{"compound": "α-aluminum(III) oxide", "space_group": "R-3c", "system": "Ga incorporated on the Al sublattice neighboring Ga incorporated on the Al sublattice (Ga_Al–Ga_Al), charge +1, spin 1/2, about C1 symmetry, nucleus: O with 4 Al at 1.89 to 2.08 Å, 2.42 Å from the atom with the most spin", "method": "DD-PBE0 on HSE06 geometries", "isotropic part of the ¹⁷O hyperfine tensor [MHz]": -33.3, "A_dip(¹⁷O) (A∥ = A_iso + 2A_dip) [MHz]": -37.0, "¹⁷O quadrupole coupling constant [MHz]": -2.06, "net unpaired spin inside the atomic Voronoi polyhedron [electrons]": 0.214}
{"compound": "monoclinic hafnium(IV) oxide", "system": "Ta incorporated on the Hf sublattice neighboring Lu incorporated on the Hf sublattice (Ta_Hf–Lu_Hf), charge -1, spin 1/2, about C1 symmetry, nucleus: O with 3 Hf at 2.11 to 2.27 Å and 1 Ta at 2.20 Å, 2.2 Å from the atom with the most spin", "method": "DD-PBE0 on HSE06 geometries", "isotropic part of the ¹⁷O hyperfine tensor [MHz]": 0.40, "A_dip(¹⁷O) (A∥ = A_iso + 2A_dip) [MHz]": -3.96, "net unpaired spin inside the atomic Voronoi polyhedron [electrons]": 0.040}
{"compound": "baddeleyite (zirconium(IV) oxide)", "system": "Nb incorporated on the Zr sublattice neighboring Ga incorporated on the Zr sublattice (Nb_Zr–Ga_Zr), charge -1, spin 1/2, about C1 symmetry, nucleus: O with 3 Zr at 2.15 to 2.27 Å and 1 Nb at 2.25 Å, 2.25 Å from the atom with the most spin", "method": "PBEsol on HSE06 geometries", "isotropic part of the ¹⁷O hyperfine tensor [MHz]": 1.04, "A_dip(¹⁷O) (A∥ = A_iso + 2A_dip) [MHz]": -2.52, "¹⁷O quadrupole coupling constant [MHz]": 0.79, "net unpaired spin inside the atomic Voronoi polyhedron [electrons]": 0.022}
{"compound": "ordered Hf0.5Zr0.5O2", "space_group": "Pc", "system": "F incorporated on the O sublattice neighboring F incorporated on the O sublattice (F_O–F_O), polar orthorhombic phase, Hf and Zr in alternate (001) planes, charge -1, spin 1/2, on the O site with 1 Hf and 2 Zr at a mean 2.11 Å and the O site with 1 Hf and 2 Zr at a mean 2.11 Å, about C1 symmetry, nucleus: O with 2 Hf at 2.12 to 2.23 Å and 2 Zr at 2.12 to 2.26 Å, 3.85 Å from the atom with the most spin", "method": "PBEsol on HSE06 geometries", "remark": "this charge is never the stable one", "isotropic part of the ¹⁷O hyperfine tensor [MHz]": -7.24, "A_dip(¹⁷O) (A∥ = A_iso + 2A_dip) [MHz]": -3.95, "¹⁷O quadrupole coupling constant [MHz]": -1.48, "net unpaired spin inside the atomic Voronoi polyhedron [electrons]": 0.060}